Computed values

PBEsol on r2SCAN geometries predicts that a single interstitial P atom in a-Zr$_{41}$Si$_{11}$N$_{48}$ (relaxed from the largest voids, mean over sites) (remark: not checked against measurements; a learned potential made the glass) has a solution energy relative to bulk P of -0.43 eV. DD-PBE0 on r2SCAN geometries predicts that a single interstitial Co atom in a-Y$_{2}$Si$_{2}$O$_{7}$ (charge +1, Fermi level at mid-gap, mean over cells' lowest sites) (remark: not checked against measurements; a learned potential made the glass) has a solution energy with a gas-phase Co atom as reference of -2.56 eV. r2SCAN meta-GGA gives Y$_\text{Ru}$ in cubic RuSi (Pm$\bar{3}$m) (remark: not checked against measurements; may not be converged with the cell's size) a defect formation energy of dissolved Y, chemical potentials fixed by bulk Y and bulk Ru of 4.09 eV. PBEsol on r2SCAN geometries gives Ir$_\text{Ta}$ in hexagonal TaN (P$\bar{6}$2m) (the lowest of the inequivalent sites, rich limits set by the pure elements or spontaneous vacancies, ignoring other compounds) (remark: not checked against measurements; may not be converged with the cell's size) a heat of solution of bulk iridium at the Ta-rich limit of 3.91 eV and a heat of solution of bulk iridium at the N-rich limit of 1.22 eV.